Simulation summary

Ti in Fm-3m by PBEsol → density of states within about 0.2 eV of the Fermi level 1.641 states/eV per atom, mean Fermi velocity 3.569 10⁵ m/s, shear modulus (Hill average) 37.40 GPa, Young's modulus (Hill average) 101.4 GPa, elastic constant C11 141.4 GPa, elastic constant C12 104.5 GPa; vs experiment: Ti (P63/mmc): shear modulus 43.8 GPa (293 K), Young's modulus 103 GPa (in compression)
hexagonal ReTiGe in No. 189, +2% strain applied along the [11-20] axis by r2SCAN (remark: doubtful: the k-mesh, or the interpolation on it, may be too coarse) → density of states within about 0.2 eV of the Fermi level 0.212 states/eV per atom